First-principles data

S substituting for N in TaN in I4_1md (substituted fraction x = 1/18) was studied in r2SCAN meta-GGA, where its substitution energy equals 3.09 eV.
Within DFT-LDA, Si substituting for P in CoPSe in Pca2_1 (substituted fraction x = 1/8) (remark: doubtful: it includes the strain energy of another functional's geometry) is found to have a substitution energy of 1.15 eV.
A substitutional Na impurity in Au (substituted fraction x = 1/27) was studied in AM05 (remark: doubtful: it includes the strain energy of another functional's geometry), where its substitution energy equals -0.53 eV.
Co substituting for Pd (site 2 of 2) in NaPd3Ge2 in Imma (substituted fraction x = 1/18) was studied in r2SCAN meta-GGA, where its substitution energy equals 1.40 eV.
Si substituting for P (3-fold site) in CsCdInP2 in C2/m (substituted fraction x = 1/12) was studied in DFT-LDA (remark: doubtful: it includes the strain energy of another functional's geometry), where its substitution energy equals 1.68 eV.
Bi substituting for Si in SrSiO3 in Pm-3m (substituted fraction x = 1/8) was studied in SG4, where its substitution energy equals 6.88 eV.
Bi substituting for Sn (site 2 of 4) in TaSn4S6Se4 in P3m1 (substituted fraction x = 1/12) was studied in HSE06+D3(BJ), where its substitution energy equals 1.64 eV.
Within HSE06 hybrid DFT, Au substituting for Cu in Ca2Pt3CuGa4 in P-4m2 (substituted fraction x = 1/4) is found to have a substitution energy of -0.43 eV.
Zn substituting for Ag in AgAl3As2Te2 in P-4m2 (1 in 4) was studied in DFT (PBEsol), where its substitution energy equals 0.44 eV.
Within DFT (PBEsol), P substituting for N in La3NTe3 in C2/m (substituted fraction x = 1/4) is found to have a substitution energy of 2.29 eV.
Within DFT (PBEsol), Ge substituting for Sn (site 2 of 3) in AuCu2Sn3 in P-3m1 (substituted fraction x = 1/18) is found to have a substitution energy of 0.40 eV.
Within r2SCAN meta-GGA, Si substituting for Ge (5-fold site) in LaRuGe3 in I4mm (1 in 15) is found to have a substitution energy of -0.04 eV.
Within vdW-DF2, Ta substituting for Yb in YbHg2 in P6/mmm (1 in 12) is found to have a substitution energy of 4.45 eV.
Within r2SCAN meta-GGA, Mo substituting for W in Cr2Ti2WC5 in R-3m (substituted fraction x = 1/4) is found to have a substitution energy of -0.11 eV.
Co substituting for Cu in ScCu4Sn in F-43m (substituted fraction x = 1/16) was studied in r2SCAN meta-GGA, where its substitution energy equals -0.30 eV.
Within MACE-MPA-0 (machine-learned potential), Ge substituting for In (6-fold site) in MgCdIn4O8 in C2/m (substituted fraction x = 1/8) is found to have a substitution energy of 0.29 eV.
Vanadium substituting for Mn in MoMnFeAl in P4mm (substituted fraction x = 1/8) was studied in HSE06 hybrid DFT, where its substitution energy equals -1.16 eV.
Within DFT (PBEsol), Pb substituting for Ga (site 3 of 5) in Ga5P4Sb in Cm (substituted fraction x = 1/15) is found to have a substitution energy of 2.10 eV.
Cl substituting for S (site 2 of 3) in Cd5S3Te2 in R3m (substituted fraction x = 1/12) was studied in r²SCAN+D4+SOC (remark: doubtful: it includes the strain energy of another functional's geometry), where its substitution energy equals 0.53 eV.
Ti substituting for Hf (site 2 of 2) in Hf2TaSnS8 in P3m1 (substituted fraction x = 1/8) was studied in rVV10, where its substitution energy equals 0.84 eV.
Within r²SCAN+D3(BJ), As substituting for O in rock-salt BaO in Fm-3m (substituted fraction x = 1/16) is found to have a substitution energy of 5.90 eV.
Zr substituting for Sc in BaSc2Pt2 in I4/mmm (substituted fraction x = 1/10) was studied in vdW-DF2 (remark: doubtful: it includes the strain energy of another functional's geometry), where its substitution energy equals 0.75 eV.
Au substituting for Zn in zinc-blende ZnPo (substituted fraction x = 1/16) was studied in HSE06 hybrid DFT, where its substitution energy equals 1.51 eV.
Ag substituting for Mg in Sr4Mg3 in Cmmm (substituted fraction x = 1/12) was studied in vdW-DF-C09 (remark: doubtful: it includes the strain energy of another functional's geometry), where its substitution energy equals 0.16 eV.